Computed values

r2SCAN+rVV10 predicts that an adsorbed iron cluster of 6 atoms on clean GaAs(110) (most stable structure located, not reacted with the substrate) (remark: this method missed its lab check; includes a change of depth between the clusters; a larger cell may hold a lower, longer shape; rests on an intact structure that is metastable against reacting with the surface) has a binding energy relative to separate adsorbed clusters of 4 and 2 atoms (positive if bound) of 0.79 eV. DFT-r2SCAN predicts that an In atom (bonded to 5 O; 3.30 Å from the defect) at interstitial H (charge +1; as a hydroxyl; nearest metals In at 2.8 Å, In at 2.9 Å, In at 2.9 Å, In at 3.0 Å and In at 3.0 Å) in amorphous In-Ga-Zn-O (In:Ga:Zn = 10:1:1) (remark: not checked against measurements; a learned potential made the glass; includes a lasting rearrangement of the glass; without the cell's charged background, about 0.2 eV higher per unit of positive charge; with the core hole its sign may differ) has an In 1s binding energy shift in the initial-state approximation, relative to the In mean in the pristine film of 0.22 eV and an initial-state indium 1s core-electron binding energy minus that of the same atom without the defect of -0.18 eV. DFT-r2SCAN predicts that an O atom (bonded to 2 In and 2 Zn; 3.44 Å from the defect) at an O vacancy (charge +2; the missing O was bonded to 3 In; nearest metals In at 2.0 Å, In at 2.5 Å, In at 3.4 Å, In at 3.5 Å and In at 3.7 Å) in amorphous In-Zn oxide (In:Zn = 2:1) (remark: not checked against measurements; a learned potential made the glass; without the cell's charged background, about 0.2 eV higher per unit of positive charge; with the core hole its sign may differ) has an O 1s binding energy shift in the initial-state approximation, relative to the O mean in the pristine film of 0.45 eV and an initial-state oxygen 1s core-electron binding energy minus that of the same atom without the defect of 0.09 eV. DFT-r2SCAN predicts that Ge on Ga's site next to interstitial N in wurtzite GaN in P63mc (charge +1, C1 but nearly Cs symmetry, local vibrational mode: the 3rd highest of 4, mostly of atoms other than the defect's N) (remark: may lie within the host's longitudinal optical band) has a Δω_harm (¹⁴N → ¹⁵N at the defect N) of -1.7 cm⁻¹ and a harmonic isotopic shift on substituting ¹⁵N for ¹⁴N at a site 1.34 Å from the defect's N of -19.3 cm⁻¹. RPBE//r2SCAN+rVV10 gives the etch step H2O2(g) → H2O (near the surface, with no covalent bond to it) + O (on a further Ge and its neighbour Si), with the surface's Ge-Si parted (the first reaction of H2O2 near the Si-Si back bond of (*GeH)(*Si)2SiH) on Si0.5Ge0.5(100)-(2×1), with one H on each dimer atom (near the site: one Si that starts bonded to Si at 2.35, Ge at 2.38, Ge at 2.40 and Ge at 2.41 Å, 1.22 nm² cell) (remark: r2SCAN+rVV10 missed its lab check on barriers; a structure isn't fully relaxed; another bond may react more easily; one random arrangement of the alloy) an energy barrier from the adsorbed reactants to the transition state of 0.67 eV, a ΔETS vs. isolated reactants of 0.79 eV, a ΔE‡_rev of 2.68 eV and a largest energy rise from any state to a later one on the reaction profile (overall barrier) of 0.79 eV. r2SCAN on HSE06 geometries gives the V_Ge–H_i center in germanium-I (at the measured lattice, charge -2, spin 1/2, about Cs symmetry, nucleus: Ge with 4 Ge at 2.45 to 2.46 Å, 4.27 Å from the atom with the most spin, mean of 2 alike) (remark: probably depends on the cell's size; sensitive to the k-mesh; the isotropic part lacks core polarization) an isotropic hyperfine coupling A_iso of the ⁷³Ge nucleus of -4.46 MHz and a b(⁷³Ge) (hyperfine tensor with A∥ = a + 2b) of -1.23 MHz. harmonic transition-state theory on optB88-vdW//rev-vdW-DF2 predicts that the surface reaction SiHCl3* → SiHCl2* + Cl* on CoSi (100), Co/Si-terminated, carrying 1.9 Cp per nm² beforehand (A = 1.56 nm²) (remark: the same calculation in rev-vdW-DF2 missed its lab check on clean surfaces' barriers; DFT didn't follow the whole path) has a log10 kf(200 °C) in s⁻¹ of 8.9, a log10 kf(300 °C) in s⁻¹ of 9.5, a log10 kf(400 °C) in s⁻¹ of 9.9 and a log10 of the backward rate constant in site⁻¹ s⁻¹ at 300 °C and unit coverages of -0.9. RPBE//rev-vdW-DF2 predicts that the reaction Mo((CH3)3CN)2Cl2(g) + 2 Al(CH3)3(g) → Mo(s) + 2 Al(CH3)2Cl(g) + 2 CH3C(CH2)CH3(g) + 1/2 HCN(g) + 3/4 H2(g) + 3/4 N2(g) + 3/2 CH4(g) (remark: this method missed its lab check, putting depositions too far uphill) has an electronic contribution to the reaction energy of -0.39 eV, a ΔrG at 200 °C, pi = 1 bar for every gas of -3.80 eV, a ΔrG at 300 °C, pi = 1 bar for every gas of -4.43 eV and a ΔrG at 400 °C, pi = 1 bar for every gas of -5.06 eV. RPBE on r2SCAN geometries gives the Rh_Al defect in OsAl in Pm-3m (remark: not checked against measurements) a dissolution energy of Rh with elemental bulk Rh and Al as reference states of 1.86 eV. harmonic transition-state theory on RPBE//rev-vdW-DF2 predicts that CO2* → CO* + O* on Al/Co-terminated CoAl(110) with 6.6 CO/nm² preadsorbed (A = 0.91 nm²) (remark: the layer rearranges into a higher form than its reference, and a lower one may exist) has a log10 of the backward rate constant in site⁻¹ s⁻¹ at 300 °C and unit coverages of -2.2. DFT-HSE06 predicts that Ag on Si's site in ZrSiO4 in I41/amd has a nearest-neighbour Ag–O distance, charge state -1 of 1.86 Å, a distance of the Ag atom from the lattice site, charge -1 of 0.60 Å, a nearest-neighbour Ag–O distance, charge state -2 of 1.91 Å, a distance of the Ag atom from the lattice site, charge -2 of 0.64 Å, a nearest-neighbour Ag–O distance, charge state -3 of 1.99 Å and a distance of the Ag atom from the lattice site, charge -3 of 0.86 Å. DFT-HSE06 predicts that the N_O–Zr_La center in A-lanthanum sesquioxide (charge +3, spin 1/2, on the O site with 4 La at a mean 2.39 Å, about C1 symmetry, nucleus: O with 1 Zr at 2.17 Å and 3 La at 2.38 to 2.47 Å, 2.81 Å from the atom with the most spin) has a ¹⁷O hyperfine coupling (Axx + Ayy + Azz)/3 of -6.88 MHz, an electron–nuclear dipolar coupling constant T for ¹⁷O (A∥ = A_iso + 2T) of -3.55 MHz, a ¹⁷O NQCC of 1.04 MHz, a quadrupolar asymmetry parameter ηQ of 0.23, a N↑ − N↓ in the atom's Voronoi cell of 0.020 electrons and a spin-up minus spin-down s occupation in the atom's PAW sphere of 0.001 electrons.